Computed values

- MnCuAl2 in I4/mmm: r2SCAN meta-GGA B0 109 GPa
- Mn4O9P2 in P21/c: r2SCAN+U B0 105 GPa
- FeNi4Zn3 in P4/mmm: r2SCAN meta-GGA B0 165 GPa
- LiPdH3 in Pm-3m: r2SCAN meta-GGA B0 93 GPa
- monoclinic yttrium oxide hydroxide: r2SCAN+rVV10 B0 119 GPa
- As2CsCu3K2 in R-3m: r2SCAN meta-GGA B0 26 GPa
- Bi4LaTh3 in Cmmm: r2SCAN meta-GGA B0 69 GPa
- AlCoSi in P21/m: r2SCAN meta-GGA B0 153 GPa